{"compound": "CrInPbF6", "space_group": "P-31c", "method": "r2SCAN+U", "in-plane (ab) electron effective mass [m₀]": 1.7, "c-axis electron effective mass [m₀]": 0.95}
{"compound": "InCu2Sc6", "space_group": "Immm", "method": "DFT-r2SCAN", "formation energy [eV atom⁻¹]": -0.3}
{"compound": "ordered CdTe0.2S0.8", "space_group": "I-4m2", "experiment": "CdTe0.2S0.8 (alloy, wurtzite, P63mc): optical gap 2.0 eV (film, direct allowed transition, optical transmission)", "method": "GW (G0W0 from r2SCAN)", "theoretical lowest direct bandgap [eV]": 1.72, "quasiparticle weight at the valence band maximum": 0.77, "QP weight at the CBM": 0.80, "theoretical electronic band gap Eg with SOC included [eV]": 1.53, "theoretical direct band gap with SOC [eV]": 1.53}
{"compound": "V2ZrP", "space_group": "Cmcm", "method": "DFT-r2SCAN", "4d orbital population per Zr atom (occupied states)": 3.2, "EF-referenced center of mass of the occupied Zr 4d partial DOS [eV]": -1.86, "3d orbital population per V atom (occupied states)": 4.0, "EF-referenced center of mass of the occupied V 3d partial DOS [eV]": -1.52, "3p orbital population per P atom (occupied states)": 3.7, "EF-referenced center of mass of the occupied P 3p partial DOS [eV]": -4.68}
{"compound": "Ga3PtBa4", "space_group": "Pmm2", "method": "DFT-r2SCAN", "stiffness matrix element C44 [GPa]": 11.2, "stiffness matrix element C55 [GPa]": 6.3, "stiffness matrix element C66 [GPa]": 11.3}
{"compound": "FeSi-type ZrSb", "method": "DFT-r2SCAN", "reflectance (λ = 450 nm) [%]": 43, "reflectance (λ = 550 nm) [%]": 46, "reflectance (λ = 633 nm) [%]": 47, "reflectance (λ = 650 nm) [%]": 47}
{"compound": "NiAgCsF5", "space_group": "Imma", "method": "r2SCAN+U shifted to the HSE06 gap", "refractive index along the a axis at 589 nm": 1.78, "refractive index for 589 nm light polarised parallel to the b-axis": 1.99, "refractive index nc at 589 nm": 2.11}
{"compound": "AuLa3N", "space_group": "P4/mbm", "method": "r2SCAN+rVV10", "CIE L*": 77, "color coordinate a*": -1, "CIE 1976 b* coordinate": 8, "CIELAB chroma": 9}
{"compound": "MgScAcGe2", "space_group": "I-4m2", "method": "DFT-HSE06", "theoretical bandgap [eV]": 0.0}
{"compound": "Pt4ScYSi2", "space_group": "Amm2", "method": "DFT-r2SCAN", "stiffness matrix element C44 [GPa]": 91.8, "stiffness matrix element C55 [GPa]": 57.2, "stiffness matrix element C66 [GPa]": 82.2}
{"compound": "Ru5WSc2B2", "space_group": "P4/mbm", "method": "DFT-r2SCAN", "Vzz(Sc) [×10²¹ V/m²]": 2.18, "ηQ(Sc)": 0.91, "magnitude of CQ(Sc) [MHz]": 11.6, "frequency of the uppermost Sc NQR line [MHz]": 2.27, "Vzz(W) [×10²¹ V/m²]": -7.19, "ηQ(W)": 0.00}
{"compound": "CrRhAs2", "space_group": "Pmn21", "method": "DFT-r2SCAN", "cell volume per atom [Å^3/atom]": 16}
{"compound": "Ga3Ni2La3", "space_group": "C2/m", "method": "DFT-r2SCAN", "spectral width of the indefinite-permittivity range [eV]": 0.00, "mean imaginary part of the interband dielectric function from 800 to 2500 nm": 42}
{"compound": "BiMg4RbSb2", "space_group": "P4/mmm", "system": "Mössbauer hyperfine parameters of 121Sb", "method": "r2SCAN+rVV10", "δ(Sb) relative to InSb [mm/s]": 0.58, "Sb quadrupole interaction eQV_zz [mm/s]": 0.31, "Vzz(Sb) [×10²¹ V/m²]": -0.71, "ηQ(Sb)": 0.00}
{"compound": "Sn2AuIrLa", "space_group": "P4/nmm", "method": "DFT-r2SCAN", "nearest-neighbour Ir–Sn distance [angstrom]": 2.56, "nearest-neighbour Au–Sn distance [angstrom]": 2.77, "nearest-neighbour La–Sn distance [angstrom]": 3.50}
{"compound": "UTlCs2Cl8", "space_group": "P2/m", "method": "r2SCAN+U", "distance to the convex hull [meV per atom]": 124, "density [g/cm³]": 3.49}
{"compound": "Nb2TiGe", "space_group": "Cmcm", "method": "DFT-r2SCAN", "3d orbital population per Ti atom (occupied states)": 2.9, "EF-referenced center of mass of the occupied Ti 3d partial DOS [eV]": -1.56, "4d orbital population per Nb atom (occupied states)": 4.3, "EF-referenced center of mass of the occupied Nb 4d partial DOS [eV]": -2.02, "4s orbital population per Ge atom (occupied states)": 1.4, "EF-referenced center of mass of the occupied Ge 4s partial DOS [eV]": -9.11}
{"compound": "CrMgLa2O6", "space_group": "P-1", "method": "r2SCAN+U", "conduction-band density-of-states effective mass [m₀]": 3.9, "effective density of states in the conduction band at 300 K [cm⁻³]": 1.9e+20, "energy difference from the first conduction band to the next with the same spin [eV]": 1.43, "hole eff. mass [m₀]": 6.2, "density-of-states mass md* for holes [m₀]": 10, "effective density of states at the valence band edge at 300 K [cm⁻³]": 8.1e+20}
{"compound": "Sn3CoCu2S8", "space_group": "R-3m", "method": "DFT-HSE06", "theoretical bandgap [eV]": 0.8}
{"compound": "IrCo5Fe2", "space_group": "I4/mmm", "method": "DFT-r2SCAN", "Fe 3d partial density of states at the Fermi level per eV per Fe atom": 0.31, "Co 3d partial density of states at the Fermi level per eV per Co atom": 0.65, "Ir 5d partial density of states at the Fermi level per eV per Ir atom": 0.63}
{"compound": "VPd6Al", "space_group": "P4/mmm", "method": "DFT-r2SCAN", "3d orbital population per V atom (occupied states)": 3.6, "EF-referenced center of mass of the occupied V 3d partial DOS [eV]": -1.99, "4d orbital population per Pd atom (occupied states)": 9.3, "EF-referenced center of mass of the occupied Pd 4d partial DOS [eV]": -3.02, "3p orbital population per Al atom (occupied states)": 1.9, "EF-referenced center of mass of the occupied Al 3p partial DOS [eV]": -4.05}
{"compound": "HgGdCsSe3", "space_group": "Cmcm", "experiment": "band gap 2.53 eV (orthorhombic, single crystal, (001) face)", "method": "r2SCAN+rVV10", "theoretical bandgap [eV]": 1.9}
{"compound": "Al9Rh3La2", "space_group": "Cmcm", "method": "DFT-r2SCAN", "Vzz(La) [×10²¹ V/m²]": 1.07, "ηQ(La)": 0.30, "magnitude of CQ(La) [MHz]": 5.33, "frequency of the uppermost La NQR line [MHz]": 1.13}
{"compound": "TmNaP2O7", "space_group": "C2", "method": "r2SCAN shifted to the HSE06 gap", "RI at 589 nm (35° from the c axis)": 1.61, "refractive index n at 46° from [100] (λ = 589 nm)": 1.62, "refractive index for 589 nm light polarised parallel to the b-axis": 1.63}